We ran DFT (r2SCAN) on tetragonal YMn2As2 (I4/mmm, #139) and found that its energy of formation is -0.78 eV per atom.
When orthorhombic Mn3S4 (Cmmm, #65) is calculated with DFT (r2SCAN), the density is 3.85 g/cm³, the energy above competing phases is 34 meV/atom, the cohesive energy is 4.01 eV/atom and the states at Fermi level is 0.39 per eV per atom.
When Ta2RhIrSn2 (Pmmn) is calculated with r²SCAN+rVV10, the volume is 17.1 Å³ per atom.
When orthorhombic potassium metatitanate (Cmc21, #36) is calculated with DFT (PBE), the net moment is 0.00 μB per atom.
We ran DFT (r2SCAN) on hexagonal SrGd6Pd3 (P63mc, #186) and found that its density is 7.84 g/cm³, its energy above competing phases is 73 meV/atom, its cohesive energy is 4.28 eV/atom and its states at Fermi level is 0.67 per eV per atom.
When monoclinic Y2MgGeO6 (P21/c, #14) is calculated with G0W0 with the Bethe-Salpeter equation (from r²SCAN), the calculated optical gap by G0W0 and the Bethe-Salpeter equation is 7.01 eV, the energy of the lowest direct exciton by G0W0 and the Bethe-Salpeter equation is 7.01 eV and the calculated binding energy of the exciton that the optical gap counts is 0.46 eV.
We ran DFT (PBE) on V7Pd (Im-3m) and found that its net moment is 0.00 μB per atom.
When orthorhombic (AsBr2Cl2)(BrCl2) (P21212, #18) is calculated with r²SCAN+D4, the density is 2.79 g/cm³ and the energy above competing phases is 70 meV/atom.
When monoclinic Mo3O3Cl11 (Cm, #8) is calculated with r²SCAN+U+rVV10, the density is 2.88 g/cm³ and the energy above competing phases is 43 meV/atom.
When orthorhombic calcium sulfite (Pnma, #62) is calculated with DFT (PBE), the energy of formation is -2.10 eV per atom. In the lab, CaSO3 (phase not stated) shows a formation enthalpy of -1156 kJ/mol (298 K).
We ran hybrid DFT (HSE06) on tetragonal Bi2HfO4F2 (I4/mmm, #139) and found that its calculated least direct gap is 4.57 eV, its density is 9.78 g/cm³ and its energy above competing phases is 35 meV/atom.
We ran DFT (r2SCAN) on RbCuVS4 (I-4) and found that its volume is 25.0 Å³ per atom.